DFT results

| Formula | Symmetry | Functional | Result |
|---|---|---|---|
| CaAl2TiO6 | C2/c | r2SCAN with spin–orbit coupling | spin-splitting energy ΔE (VB) 0.00 meV; valence-band linear Rashba/Dresselhaus spin-splitting coefficient 0.00 eV Å; spin-orbit-induced spin splitting in the conduction band 0.00 meV; spin-splitting coefficient αCB 0.00 eV Å |
| C14H12BClN2O2 | C2/m | r2SCAN with spin–orbit coupling | spin-splitting energy ΔE (VB) 0.00 meV; valence-band linear Rashba/Dresselhaus spin-splitting coefficient 0.00 eV Å; spin-orbit-induced spin splitting in the conduction band 0.00 meV; spin-splitting coefficient αCB 0.00 eV Å |
| Cs2Hg3Se4 | Ibam | r2SCAN with spin–orbit coupling | spin-splitting energy ΔE (VB) 0.00 meV; valence-band linear Rashba/Dresselhaus spin-splitting coefficient 0.00 eV Å; spin-orbit-induced spin splitting in the conduction band 0.00 meV; spin-splitting coefficient αCB 0.00 eV Å |
| CuGe2P3 | Cc | r2SCAN with spin–orbit coupling | spin-splitting energy ΔE (VB) 1 meV; valence-band linear Rashba/Dresselhaus spin-splitting coefficient 0.08 eV Å; spin-orbit-induced spin splitting in the conduction band 1 meV |
| CsBr2F | P4/mmm | r2SCAN with spin–orbit coupling | spin-splitting energy ΔE (VB) 0.00 meV; valence-band linear Rashba/Dresselhaus spin-splitting coefficient 0.00 eV Å; spin-orbit-induced spin splitting in the conduction band 0.00 meV; spin-splitting coefficient αCB 0.00 eV Å |
| C12H14O10 | P-1 | r2SCAN with spin–orbit coupling | spin-splitting energy ΔE (VB) 0.00 meV; valence-band linear Rashba/Dresselhaus spin-splitting coefficient 0.00 eV Å; spin-orbit-induced spin splitting in the conduction band 0.00 meV; spin-splitting coefficient αCB 0.00 eV Å |
| AgSiF5 | C2/c | r2SCAN with spin–orbit coupling | spin-splitting energy ΔE (VB) 0.00 meV; valence-band linear Rashba/Dresselhaus spin-splitting coefficient 0.00 eV Å; spin-orbit-induced spin splitting in the conduction band 0.00 meV; spin-splitting coefficient αCB 0.00 eV Å |
| CdS6I2 | C2/m | r2SCAN with spin–orbit coupling | spin-splitting energy ΔE (VB) 0.00 meV; valence-band linear Rashba/Dresselhaus spin-splitting coefficient 0.00 eV Å; spin-orbit-induced spin splitting in the conduction band 0.00 meV; spin-splitting coefficient αCB 0.00 eV Å |
| CdGa4Sb4Se | R3m | r2SCAN with spin–orbit coupling | spin-splitting energy ΔE (VB) 0.00 meV; spin-orbit-induced spin splitting in the conduction band 0.00 meV |
| FrGa(SeO4)2 | C2/m | r2SCAN with spin–orbit coupling | spin-splitting energy ΔE (VB) 0.00 meV; valence-band linear Rashba/Dresselhaus spin-splitting coefficient 0.00 eV Å; spin-orbit-induced spin splitting in the conduction band 0.00 meV; spin-splitting coefficient αCB 0.00 eV Å |
| osmium tetroxide (OsO4) | I-42m | r2SCAN with spin–orbit coupling | spin-splitting energy ΔE (VB) 6 meV; valence-band linear Rashba/Dresselhaus spin-splitting coefficient 0.07 eV Å; spin-orbit-induced spin splitting in the conduction band 0.00 meV |
| dugganite-type Pb3Zn3V2TeO14 | - | r2SCAN with spin–orbit coupling | spin-splitting energy ΔE (VB) 16 meV; valence-band linear Rashba/Dresselhaus spin-splitting coefficient 0.16 eV Å; spin-orbit-induced spin splitting in the conduction band 2 meV; spin-splitting coefficient αCB 0.11 eV Å |
| C6H6NBr | P21/m | r2SCAN with spin–orbit coupling | spin-splitting energy ΔE (VB) 0.00 meV; valence-band linear Rashba/Dresselhaus spin-splitting coefficient 0.00 eV Å; spin-orbit-induced spin splitting in the conduction band 0.00 meV; spin-splitting coefficient αCB 0.00 eV Å |
| C12H19Cl3O3Si2 | P-1 | r2SCAN with spin–orbit coupling | spin-splitting energy ΔE (VB) 0.00 meV; valence-band linear Rashba/Dresselhaus spin-splitting coefficient 0.00 eV Å; spin-orbit-induced spin splitting in the conduction band 0.00 meV; spin-splitting coefficient αCB 0.00 eV Å |
| Ca2PdF6 | Cmce | r2SCAN with spin–orbit coupling | spin-splitting energy ΔE (VB) 0.00 meV; valence-band linear Rashba/Dresselhaus spin-splitting coefficient 0.00 eV Å; spin-orbit-induced spin splitting in the conduction band 0.00 meV; spin-splitting coefficient αCB 0.00 eV Å |
| YBS3 | P21/c | r2SCAN with spin–orbit coupling | spin-splitting energy ΔE (VB) 0.00 meV; valence-band linear Rashba/Dresselhaus spin-splitting coefficient 0.00 eV Å; spin-orbit-induced spin splitting in the conduction band 0.00 meV; spin-splitting coefficient αCB 0.00 eV Å |
| KAlSb4 | Pnma | r2SCAN with spin–orbit coupling | spin-splitting energy ΔE (VB) 0.00 meV; valence-band linear Rashba/Dresselhaus spin-splitting coefficient 0.00 eV Å; spin-orbit-induced spin splitting in the conduction band 0.00 meV; spin-splitting coefficient αCB 0.00 eV Å |
| C22H32N12O10Zn | P-1 | r2SCAN with spin–orbit coupling | spin-splitting energy ΔE (VB) 0.00 meV; valence-band linear Rashba/Dresselhaus spin-splitting coefficient 0.00 eV Å; spin-orbit-induced spin splitting in the conduction band 0.00 meV; spin-splitting coefficient αCB 0.00 eV Å |
| Pb2SnS2Cl2 | C2/m | r2SCAN with spin–orbit coupling | spin-splitting energy ΔE (VB) 0.00 meV; valence-band linear Rashba/Dresselhaus spin-splitting coefficient 0.00 eV Å; spin-orbit-induced spin splitting in the conduction band 0.00 meV; spin-splitting coefficient αCB 0.00 eV Å |
| Li3Sr2NbN4 | Pnnm | r2SCAN with spin–orbit coupling | spin-splitting energy ΔE (VB) 0.00 meV; valence-band linear Rashba/Dresselhaus spin-splitting coefficient 0.00 eV Å; spin-orbit-induced spin splitting in the conduction band 0.00 meV; spin-splitting coefficient αCB 0.00 eV Å |
| Rb2KTlF4 | P2/m | r2SCAN with spin–orbit coupling | spin-splitting energy ΔE (VB) 0.00 meV; valence-band linear Rashba/Dresselhaus spin-splitting coefficient 0.00 eV Å; spin-orbit-induced spin splitting in the conduction band 0.00 meV; spin-splitting coefficient αCB 0.00 eV Å |
| ordered Sn0.5Si3.5N5 | Pc | r2SCAN with spin–orbit coupling | spin-splitting energy ΔE (VB) 0.00 meV; spin-orbit-induced spin splitting in the conduction band 8 meV; spin-splitting coefficient αCB 0.22 eV Å |
| MgZn2F6 | P-31m | r2SCAN with spin–orbit coupling | spin-splitting energy ΔE (VB) 0.00 meV; valence-band linear Rashba/Dresselhaus spin-splitting coefficient 0.00 eV Å; spin-orbit-induced spin splitting in the conduction band 0.00 meV; spin-splitting coefficient αCB 0.00 eV Å |
| Ca5ZnO6 | C2/m | r2SCAN with spin–orbit coupling | spin-splitting energy ΔE (VB) 0.00 meV; valence-band linear Rashba/Dresselhaus spin-splitting coefficient 0.00 eV Å; spin-orbit-induced spin splitting in the conduction band 0.00 meV; spin-splitting coefficient αCB 0.00 eV Å |